Computed values

| compound | space group | case | theory | remark | result |
|---|---|---|---|---|---|
| MgRhPdZn | F-43m | (110) surface, 4.3 Å film | PBEsol | - | D(E) averaged from about 0.2 eV below to about 0.2 eV above EF 0.594 states/eV per atom |
| tetragonal OPdSc3 | #140 | (100) surface plane, film 6.0 angstroms in thickness | r2SCAN | - | D(E) averaged from about 0.2 eV below to about 0.2 eV above EF 0.856 states/eV per atom |
| tetragonal NbNiSi | #129 | - | LDA | - | D(E) averaged from about 0.2 eV below to about 0.2 eV above EF 0.804 states/eV per atom |
| tetragonal AuPt5V4 | #123 | (110) surface plane, film 3.8 angstroms in thickness | r2SCAN+SOC | - | D(E) averaged from about 0.2 eV below to about 0.2 eV above EF 1.109 states/eV per atom |
| monoclinic BaBiGePt2 | #11 | (010) surface plane, film 4.7 angstroms in thickness | PBEsol | - | D(E) averaged from about 0.2 eV below to about 0.2 eV above EF 0.556 states/eV per atom |
| monoclinic Co2Ni8Zn | #12 | (100) surface plane, film 12.2 angstroms in thickness | HISS | doubtful: the cells may be in different spin or electronic states, so their differences needn't come from the stated change | D(E) averaged from about 0.2 eV below to about 0.2 eV above EF 0.190 states/eV per atom; spin polarization P close to the Fermi level 22.00 %; largest on-site spin moment 2.393 Bohr magnetons |
| cubic Au12Ge | #204 | (001) surface plane, film 7.7 angstroms in thickness | PBEsol | - | D(E) averaged from about 0.2 eV below to about 0.2 eV above EF 0.409 states/eV per atom |
| rhombohedral In3Se | #166 | (10-10) surface plane, film 4.5 angstroms in thickness | r2SCAN+D3(BJ) | - | D(E) averaged from about 0.2 eV below to about 0.2 eV above EF 0.249 states/eV per atom |